r2SCAN+rVV10 run on Si(110) surface with each topmost Si atom bonded to one H atom, etch step (*Si)(*SiH)2SiH + HCl(g) → (*Si)(*SiH)SiHCl + *SiH2 (HCl breaking the Si-Si chain bond), 1.25 nm² cell (remark: not checked against measurements) finished: energy change on adsorption of the intact reactant (negative if bound) = -0.14 eV, E_rxn (product minus isolated reactants) = 0.13 eV
HSE06-D3(BJ)//r2SCAN+rVV10 with a ωB97M-V cluster correction run on α-cristobalite SiO2(101) with a single-silanol surface concentration of 4.9 × 10¹⁴ cm⁻², reaction O-H* + SiH2(NEt2)2 → O-SiH(NEt2)2* + H2 (first ligand exchange), 1.63 nm² cell (remark: not checked against measurements) finished: energy change on reactant adsorption (adsorbed minus separated) = -1.08 eV, ΔE from infinitely separated reactants to infinitely separated products = -1.90 eV, reaction energy ΔEr before product desorption, referenced to the separated reactants = -1.92 eV, desorption energy of the gas-phase product = 0.01 eV